First-principles data

Task: estimate the r2SCAN+rVV10 result for SrTeI in P21/c.
Answer: cell volume per atom 35.8 Å³ per atom